Simulation summary

Q: What does r²SCAN give for a Hᵢ× center in MgHf₄N₅ [#87] (supercell of 30 atoms)?
A: The density of states within about 0.4 eV of the Fermi level is 0.189 states/eV per atom.

Task: estimate the DD-r2SCANH result for a Sb_Se center in NbSeI₃ [#15] (1 of 8 replaced).
Answer: calculated widest gap near the Fermi level 1.167 eV, calculated gap between filled and empty levels 1.167 eV, net spin moment of the cell 1 μB and largest spin moment on one atom 0.305 μB

Task: estimate the vdW-DF2 result for a Ca_Al× center in CaZn₂Al₂ [#139] (supercell of 25 atoms).
Answer: density of states within about 0.4 eV of the Fermi level 0.376 states/eV per atom

Task: estimate the HSE result for the (0 0 1) face of CaZnSn [#62] (11.9 Å thin film) (remark: doubtful: it includes the strain energy of another functional's geometry).
Answer: surface energy 0.84 J/m2